First-principles data

## aqueous Si-N bond scission in Si(NH<sub>2</sub>)F<sub>2</sub>-N(SiH<sub>3</sub>)<sub>2</sub> (a cluster representing silicon nitride) by H<sub>3</sub>PO<sub>4</sub> in the presence of H<sub>3</sub>O⁺, associative mechanism, 3 additional explicit waters, preformed etchant complex at 1 mol/L
ωB97M-V/SMD//B3LYP-D4 results
remark: this method missed its lab check; no saddle was found, so a constrained structure stands in for it
relative electronic energy of TS1 (Si–O bond forming, separated reactants = 0): -56.8 kJ/mol

## the aqueous cleavage of the Sn-O bond of Sn(CH3)(OH)2-OSn(OH)2CH3 (a cluster model of a tin-oxo resist) by HF with H3O⁺, 3 further explicit waters, etchant at 1 mol/L, its parts already together, a path on which the metal first binds the new group
ωB97M-V/SMD//B3LYP-D4 results
remark: this method missed its lab check; the vibrations don't confirm a saddle; includes the metal's uptake of water; the metal may hold too few waters; forms with a further bridge, which can be much lower, were left out
electronic energy ΔE of transition state 1 (hydrogen transfer and Sn–F bond formation) referenced to the free reactants: -123.8 kJ/mol